Calculated properties

[HSE06 on r2SCAN geometries] reduced-density amorphous InGaZnO4 (ρ = 5.24 g cm⁻³), O atom (bonded to 3 Ga; 3.68 Å from the defect) at an O vacancy (charge +2; the missing O was bonded to 1 Ga and 3 Zn; nearest metals Zn at 1.8 Å, Ga at 2.0 Å, Zn at 2.8 Å, Zn at 2.8 Å and In at 3.5 Å) (remark: such values missed their lab check; a learned potential made the glass; includes a lasting rearrangement of the glass): C_Q(¹⁷O) = 6.32 MHz